First-principles data

the Y-Fe-Ni compound Y₂Fe₅Ni₅ in Amm2 (+1% biaxial strain in the (001) plane) was studied in MACE-MPA-0 (machine-learned potential), where its strain energy Es equals 2.016 meV per atom and its mean in-plane stress (negative in compression) equals 2.218 GPa.

the tantalum arsenide TaAs in I4₁md (+1.6% biaxial strain in the (001) plane, other dimensions held) was studied in PET-OMat-S (machine-learned potential), where its strain energy Es equals 11.79 meV per atom and its mean in-plane stress (negative in compression) equals 6.444 GPa.

Within SevenNet-l3i5 (machine-learned potential), bcc Fe in Im-3m (+3% biaxial strain in the (001) plane, other dimensions held) is found to have a strain energy Es of 13.67 meV per atom and a mean in-plane stress (negative in compression) of 6.305 GPa.

the cadmium zinc telluride CdZnTe₂ in P-4m2 (+0.8% uniaxial strain along [001]) was studied in PET-MAD-S 1.6 (machine-learned potential), where its strain energy Es equals 0.237 meV per atom and its uniaxial stress (tension positive) equals 0.292 GPa.

HfPtSe4 in C2/m (+1% biaxial strain in the (100) plane) was studied in rev-vdW-DF2, where its strain energy Es equals 1.427 meV per atom and its mean in-plane stress (negative in compression) equals 1.017 GPa.

trigonal Se (-1% uniaxial strain along [0001]) was studied in r²SCAN+rVV10 (remark: doubtful: it relaxed to a cell whose proportions differ from the given one's by over 8%), where its strain energy Es equals 0.446 meV per atom and its uniaxial stress (tension positive) equals -0.608 GPa.

Within GFN1-xTB (tight binding), Pb₄Te₃Se in Pm-3m (-1% uniaxial strain along [110]) is found to have a strain energy Es of 0.455 meV per atom and a uniaxial stress (tension positive) of -0.540 GPa.

InAl₄P₃As₂ in R3m (+2.4% biaxial strain in the (0001) plane) was studied in GFN1-xTB (tight binding), where its strain energy Es equals 10.21 meV per atom and its mean in-plane stress (negative in compression) equals 2.946 GPa.

Within MACE-MPA-0 (machine-learned potential), tetragonal Sr₃Ru₂O₇ (-3.6% uniaxial strain along [001]) is found to have a strain energy Es of 7.424 meV per atom and a uniaxial stress (tension positive) of -4.914 GPa.

Within DFT (PBE), Hf₃Zr₃N₄O₆ in Cm (+2% uniaxial strain along [010]) is found to have a strain energy Es of 3.748 meV per atom and a uniaxial stress (tension positive) of 4.343 GPa.

Within PET-OMat-S (machine-learned potential), the Li-Bi compound Li₃Bi in P6₃/mmc (+0.8% uniaxial strain along [11-20]) is found to have a strain energy Es of 0.247 meV per atom and a uniaxial stress (tension positive) of 0.468 GPa.

zinc-blende BP in F-43m (-0.5% uniaxial strain along [111]) was studied in GFN1-xTB (tight binding), where its strain energy Es equals 0.332 meV per atom and its uniaxial stress (tension positive) equals -1.800 GPa.

the hafnium titanium oxide HfTiO₄ in Pmc2₁ (+1.5% biaxial strain in the (100) plane) was studied in PET-OMAD-S (machine-learned potential), where its strain energy Es equals 3.796 meV per atom and its mean in-plane stress (negative in compression) equals 2.506 GPa.

Within DFT (PBEsol), the Mg-Cu-Zn compound MgCuZn in Imma (+3% uniaxial strain along [100]) (remark: doubtful) is found to have a strain energy Es of 5.969 meV per atom.

Within SevenNet-0 (machine-learned potential), SiP₂O₇ in P6₃/m (+3% biaxial strain in the (0001) plane, other dimensions held) is found to have a strain energy Es of 9.731 meV per atom and a mean in-plane stress (negative in compression) of 4.208 GPa.

Within MACE-MPA-0 (machine-learned potential), SnPbGe2 in R3m (+1% uniaxial strain along [0001], other dimensions held) is found to have a strain energy Es of 0.568 meV per atom and a uniaxial stress (tension positive) of 0.596 GPa.

Within Tersoff (force field), 51R-SiC (+1.5% uniaxial strain along [0001], other dimensions held) is found to have a strain energy Es of 3.917 meV per atom and a uniaxial stress (tension positive) of 8.199 GPa.

Within Stillinger-Weber (force field), a 2D sheet of WSTe (+0.5% biaxial strain in its plane) is found to have a strain energy Es of 0.581 meV per atom and an average in-plane stress σ2D (+ tensile, − compressive) of 0.568 N/m.

the gallium nitride GaN (+1.2% biaxial strain in the (11-20) plane) was studied in GFN1-xTB (tight binding), where its strain energy Es equals 2.276 meV per atom and its mean in-plane stress (negative in compression) equals 2.314 GPa.

Ruddlesden-Popper Ba2SnO4 in I4/mmm (+1.5% biaxial strain in the (001) plane) was studied in DFT (PBEsol), where its strain energy Es equals 4.014 meV per atom and its mean in-plane stress (negative in compression) equals 2.707 GPa.

the Sc-Hf-Mo-Ga compound ScHfMo₂Ga₂ in Amm2 (+1.5% uniaxial strain along [010]) was studied in PET-OMAD-S (machine-learned potential), where its strain energy Es equals 1.879 meV per atom and its uniaxial stress (tension positive) equals 2.354 GPa.

Within DFT (PBEsol), GaSc3O6 in R3 (-1% biaxial strain in the (0001) plane) is found to have a strain energy Es of 2.850 meV per atom and a mean in-plane stress (negative in compression) of -3.862 GPa.

Within revPBE, RbAuC₂N₂ in R-3 (+0.8% biaxial strain in the (0001) plane) is found to have a strain energy Es of 0.108 meV per atom and a mean in-plane stress (negative in compression) of 0.071 GPa.

Within AM05, the scandium cadmium indium oxide ScCdInO₄ in R3m (+0.8% biaxial strain in the (0001) plane) is found to have a strain energy Es of 1.402 meV per atom and a mean in-plane stress (negative in compression) of 2.003 GPa.

Within PBEsol+D3, zinc-blende CdTe in F-43m (+2% biaxial strain in the (111) plane) is found to have a strain energy Es of 5.823 meV per atom and a mean in-plane stress (negative in compression) of 1.465 GPa.

the hafnium tungsten oxide HfWO₄ in Pc (+6.75% shear strain between [001] and [010]) was studied in DFT (r2SCAN), where its strain energy Es equals 18.68 meV per atom and its shearing stress equals 7.978 GPa.

Within DFT (PBEsol), Ti3SiO8 in P2/m (-3.6% biaxial strain in the (001) plane) is found to have a strain energy Es of 28.50 meV per atom and a mean in-plane stress (negative in compression) of -13.03 GPa.

Within SevenNet-l3i5 (machine-learned potential), NaCl-type SnSe (+1.6% biaxial strain in the (001) plane) is found to have a strain energy Es of 5.116 meV per atom and a mean in-plane stress (negative in compression) of 1.773 GPa.

Within DFT (PBE), a 2D sheet of Sn₃Se₅S (+3% biaxial strain in its plane) is found to have a strain energy Es of 16.61 meV per atom and an average in-plane stress σ2D (+ tensile, − compressive) of 1.966 N/m.

Within SevenNet-l3i5+D3(BJ) (machine-learned potential), the scandium indium aluminum nitride Sc₃InAlN₅ in Cm (+3.6% biaxial strain in the (100) plane) is found to have a strain energy Es of 33.47 meV per atom and a mean in-plane stress (negative in compression) of 12.89 GPa.

Within PBE+D3(BJ), SnPtS₃Se in P3m1 (+0.8% biaxial strain in the (0001) plane) is found to have a strain energy Es of 1.313 meV per atom and a mean in-plane stress (negative in compression) of 1.353 GPa.

the titanium vanadium chromium carbide Ti₄VCrC₄ in C2/m (-3.6% biaxial strain in the (001) plane, other dimensions held) was studied in GFN1-xTB (tight binding), where its strain energy Es equals 43.44 meV per atom and its mean in-plane stress (negative in compression) equals -20.92 GPa.